PBE run on HoAu₄ in Pmm2 finished: G-modulus = 21 GPa, modulus of elasticity in tension = 60 GPa
PBE run on Nb₃W in Pm-3n finished: G-modulus = 17 GPa, modulus of elasticity in tension = 48 GPa
r²SCAN run on HfFeCo2 in Fm-3m finished: G-modulus = 81 GPa, modulus of elasticity in tension = 209 GPa
r²SCAN run on Hf₆Ga₂CN in Fm-3m finished: G-modulus = 39 GPa, modulus of elasticity in tension = 108 GPa
r2SCAN+rVV10 run on CsAg₃Te₂ in P-1, treated as non-magnetic finished: G-modulus = 12.2 GPa, modulus of elasticity in tension = 32.3 GPa
r²SCAN run on LaSc(BO₃)₂ in R-3, treated as non-magnetic finished: G-modulus = 51 GPa, modulus of elasticity in tension = 138 GPa
r²SCAN run on GdCuAu in Pnma finished: G-modulus = 22.3 GPa, modulus of elasticity in tension = 62.1 GPa
r²SCAN run on Mg₂NiCu₃ in R-3m finished: G-modulus = 51 GPa, modulus of elasticity in tension = 133 GPa
r2SCAN+rVV10 run on alpha-Sr₂CrO₄ finished: G-modulus = 86 GPa, modulus of elasticity in tension = 217 GPa
r²SCAN run on TiPtSi in Pnma finished: G-modulus = 105 GPa, modulus of elasticity in tension = 269 GPa
r²SCAN run on TiCdB in P6₃/mmc finished: G-modulus = 76 GPa, modulus of elasticity in tension = 190 GPa
r²SCAN run on LuZr₄Pb₃Se in P-31m finished: G-modulus = 58 GPa, modulus of elasticity in tension = 146 GPa
r²SCAN run on VRh₃Ge₂ in Pmn2₁ finished: G-modulus = 62 GPa, modulus of elasticity in tension = 167 GPa
PBE run on β-chromium oxyhydroxide in Pmn2₁ finished: G-modulus = 101 GPa, modulus of elasticity in tension = 252 GPa
PBE run on hP6-tungsten diboride, treated as non-magnetic finished: G-modulus = 260 GPa, modulus of elasticity in tension = 611 GPa
r²SCAN run on La₂Ir₂Zn in C2/c finished: G-modulus = 31 GPa, modulus of elasticity in tension = 85 GPa
r²SCAN run on ThBe₂Ge₂ in P4/nmm finished: G-modulus = 49 GPa, modulus of elasticity in tension = 127 GPa
r²SCAN run on NiBe₄B in R3m finished: G-modulus = 177 GPa, modulus of elasticity in tension = 399 GPa
r²SCAN run on BaNiVS₃ in Cmcm, treated as non-magnetic finished: G-modulus = 45.9 GPa, modulus of elasticity in tension = 116 GPa
r²SCAN run on cobalt phosphosulfide in Pca2₁ finished: G-modulus = 138 GPa, modulus of elasticity in tension = 321 GPa
r2SCAN+rVV10 run on Na₂Mg₃C₉Cl₈ in P-3m1 finished: G-modulus = 30 GPa, modulus of elasticity in tension = 77 GPa
r2SCAN+U run on Mn₃Al₈O₁₈ in P-1 finished: G-modulus = 134 GPa, modulus of elasticity in tension = 336 GPa
r²SCAN run on Lu2OsO5 in C2/m finished: G-modulus = 71 GPa, modulus of elasticity in tension = 188 GPa
r²SCAN run on cobalt diboride in Pnma finished: G-modulus = 167 GPa, modulus of elasticity in tension = 416 GPa
r²SCAN run on Mo₄SiP₃ in P-6m2 finished: G-modulus = 136 GPa, modulus of elasticity in tension = 339 GPa
r2SCAN+rVV10 run on KZn2As2 in I4/mmm finished: G-modulus = 17 GPa, modulus of elasticity in tension = 44 GPa
r²SCAN run on Ti₂Cu₂In in I4/mmm, treated as non-magnetic finished: G-modulus = 54 GPa, modulus of elasticity in tension = 142 GPa
r²SCAN run on CdSO4 in P3121 finished: G-modulus = 26.7 GPa, modulus of elasticity in tension = 66 GPa
r²SCAN run on RbFe₂Pd₂As₂ in C2/m finished: G-modulus = 17 GPa, modulus of elasticity in tension = 46 GPa
r²SCAN run on CrCuAlSi in P4/nmm finished: G-modulus = 104 GPa, modulus of elasticity in tension = 257 GPa
r2SCAN+rVV10 run on Ba2BiInS5 in Cmc21 finished: G-modulus = 23 GPa, modulus of elasticity in tension = 60 GPa
r2SCAN+rVV10 run on RbBiMgPdO₆ in P6₃22 finished: G-modulus = 26 GPa, modulus of elasticity in tension = 68 GPa